Q: What does r²SCAN+rVV10 give for the reaction O-SnCl3* + NH3 → O-SnCl2(NH2)* + HCl (co-reactant's ligand exchange; following O-H* + SnCl4 → O-SnCl3* + HCl; the grafted Sn is bonded to one O of the surface) on α-cristobalite SiO2(101) with 4.9 single silanols per nm² (1.63 nm² cell) (remark: not checked against measurements)?
A: The adsorption energy before reaction (negative if bound) is -1.34 eV, the reaction energy (from the separated reactants to the separated products) is 0.56 eV, the reaction energy (from the separated reactants to the separated products, at the best site found) is 0.45 eV, the reaction energy (from the separated reactants to the adsorbed products, before desorption) is 0.04 eV and the desorption energy of the gaseous product is 0.52 eV.

Task: estimate the rev-vdW-DF2//r²SCAN+rVV10 result for the reaction SnCl2(g) + H* → SnHCl2* (insertion in a surface bond) at a surface Ge atom on H-terminated Ge(001)-(2×1) (2.56 nm² cell) (remark: not checked against measurements).
Answer: adsorption energy before reaction (negative if bound) -0.65 eV and reaction energy (from the separated reactants to the product) -0.43 eV